Computed values

With DFT-r2SCAN, we obtain for melilite-type Er$_2$Be$_2$GeO$_7$ an rms thermal displacement of Er atoms parallel to c at 298 K of 0.066 Å, a square root of the mean-square displacement (MSD) of Er along an axis normal to c at 298 K of 0.064 Å, an rms thermal displacement of Be atoms parallel to c at 298 K of 0.067 Å, a square root of the mean-square displacement (MSD) of Be along an axis normal to c at 298 K of 0.071 Å, an rms thermal displacement of Ge atoms parallel to c at 298 K of 0.058 Å and a square root of the mean-square displacement (MSD) of Ge along an axis normal to c at 298 K of 0.056 Å. With r2SCAN+rVV10, we obtain for strontium triarsenide (SrAs$_3$) [C2/m] a root mean square displacement (RMSD) of Sr along the crystallographic a axis at 298 K of 0.095 Å, an rms displacement of Sr along the b axis at 298 K of 0.115 Å, an rms thermal displacement of Sr atoms parallel to c at 298 K of 0.112 Å, a root mean square displacement (RMSD) of As along the crystallographic a axis at 298 K of 0.104 Å, an rms displacement of As along the b axis at 298 K of 0.097 Å and an rms thermal displacement of As atoms parallel to c at 298 K of 0.104 Å. With r2SCAN+rVV10, we obtain for Ba4HfAs4 [P42/nmc] an rms thermal displacement of Ba atoms parallel to c at 298 K of 0.130 Å, a square root of the mean-square displacement (MSD) of Ba along an axis normal to c at 298 K of 0.120 Å, an rms thermal displacement of Hf atoms parallel to c at 298 K of 0.093 Å, a square root of the mean-square displacement (MSD) of Hf along an axis normal to c at 298 K of 0.097 Å, an rms thermal displacement of As atoms parallel to c at 298 K of 0.130 Å and a square root of the mean-square displacement (MSD) of As along an axis normal to c at 298 K of 0.115 Å. Calculations on Ca$_2$BeGe$_2$O$_7$ [P$\bar{4}$2$_1$m] with DFT-r2SCAN yield an rms thermal displacement of Ca atoms parallel to c at 298 K of 0.098 Å, a square root of the mean-square displacement (MSD) of Ca along an axis normal to c at 298 K of 0.113 Å, an rms thermal displacement of Be atoms parallel to c at 298 K of 0.094 Å, a square root of the mean-square displacement (MSD) of Be along an axis normal to c at 298 K of 0.094 Å, an rms thermal displacement of Ge atoms parallel to c at 298 K of 0.069 Å and a square root of the mean-square displacement (MSD) of Ge along an axis normal to c at 298 K of 0.081 Å. Calculations on U$_2$RuC$_2$ [I4/mmm] with DFT-r2SCAN yield an rms thermal displacement of U atoms parallel to c at 298 K of 0.060 Å, a square root of the mean-square displacement (MSD) of U along an axis normal to c at 298 K of 0.065 Å, an rms thermal displacement of Ru atoms parallel to c at 298 K of 0.065 Å, a square root of the mean-square displacement (MSD) of Ru along an axis normal to c at 298 K of 0.088 Å, an rms thermal displacement of C atoms parallel to c at 298 K of 0.074 Å and a square root of the mean-square displacement (MSD) of C along an axis normal to c at 298 K of 0.088 Å. Calculations on SrCo$_2$(AsO$_4$)$_2$ [R$\bar{3}$] with r2SCAN+U yield an rms thermal displacement of Sr atoms parallel to c at 298 K of 0.119 Å, a square root of the mean-square displacement (MSD) of Sr along an axis normal to c at 298 K of 0.149 Å, an rms thermal displacement of Co atoms parallel to c at 298 K of 0.097 Å, a square root of the mean-square displacement (MSD) of Co along an axis normal to c at 298 K of 0.070 Å, an rms thermal displacement of As atoms parallel to c at 298 K of 0.081 Å and a square root of the mean-square displacement (MSD) of As along an axis normal to c at 298 K of 0.069 Å. Calculations on AgBiOTe [P4/nmm] with DFT-r2SCAN yield an rms thermal displacement of Ag atoms parallel to c at 298 K of 0.131 Å, a square root of the mean-square displacement (MSD) of Ag along an axis normal to c at 298 K of 0.130 Å, an rms thermal displacement of Bi atoms parallel to c at 298 K of 0.108 Å, a square root of the mean-square displacement (MSD) of Bi along an axis normal to c at 298 K of 0.150 Å, an rms thermal displacement of O atoms parallel to c at 298 K of 0.099 Å and a square root of the mean-square displacement (MSD) of O along an axis normal to c at 298 K of 0.098 Å. Calculations on melilite Sr$_2$CoGe$_2$O$_7$ with r2SCAN+U yield an rms thermal displacement of O atoms parallel to c at 298 K of 0.094 Å and a square root of the mean-square displacement (MSD) of O along an axis normal to c at 298 K of 0.123 Å. Calculations on NiScF$_5$ [C2/c] with r2SCAN+U yield a root mean square displacement (RMSD) of F along the crystallographic a axis at 298 K of 0.117 Å, an rms displacement of F along the b axis at 298 K of 0.114 Å and an rms thermal displacement of F atoms parallel to c at 298 K of 0.122 Å. With r2SCAN+U, we obtain for InMoO$_4$ [C2/c] a root mean square displacement (RMSD) of In along the crystallographic a axis at 298 K of 0.073 Å, an rms displacement of In along the b axis at 298 K of 0.081 Å, an rms thermal displacement of In atoms parallel to c at 298 K of 0.072 Å, a root mean square displacement (RMSD) of Mo along the crystallographic a axis at 298 K of 0.060 Å, an rms displacement of Mo along the b axis at 298 K of 0.069 Å and an rms thermal displacement of Mo atoms parallel to c at 298 K of 0.056 Å. Calculations on Ba$_2$YF$_7$ [P2$_1$/c] with DFT-r2SCAN yield a root mean square displacement (RMSD) of F along the crystallographic a axis at 298 K of 0.135 Å, an rms displacement of F along the b axis at 298 K of 0.120 Å and an rms thermal displacement of F atoms parallel to c at 298 K of 0.118 Å. Calculations on Bi(SeO$_3$)Cl [P2$_1$2$_1$2$_1$] with DFT-r2SCAN yield a root mean square displacement (RMSD) of Cl along the crystallographic a axis at 298 K of 0.131 Å, an rms displacement of Cl along the b axis at 298 K of 0.114 Å, an rms thermal displacement of Cl atoms parallel to c at 298 K of 0.160 Å, a root mean square displacement (RMSD) of O along the crystallographic a axis at 298 K of 0.143 Å, an rms displacement of O along the b axis at 298 K of 0.118 Å and an rms thermal displacement of O atoms parallel to c at 298 K of 0.132 Å.